Computed values

protonolysis reaction BCl3(g) + CH3CH2OH(g) → BCl2OCH2CH3(g) + HCl(g)
functional: PW6B95-D3(BJ)//ωB97X-D3(BJ)
molar reaction enthalpy ΔrH at T = 298 K: -69.0 kJ mol⁻¹

gas-phase abstraction reaction of RuH2(PF3)4 with OH to give RuH(PF3)4 and H2O
functional: ωB97M-V//ωB97X-D3(BJ)
remark: this method missed its lab check on transition metals' reaction enthalpies
molar reaction enthalpy ΔrH at T = 298 K: -164.4 kJ mol⁻¹
ΔGr at 1 bar and 100 °C: -167.9 kJ mol⁻¹
ΔGr at 1 bar and 200 °C: -168.7 kJ mol⁻¹
ΔGr at 1 bar and 300 °C: -169.4 kJ mol⁻¹
ΔGr at 1 bar and 400 °C: -170.0 kJ mol⁻¹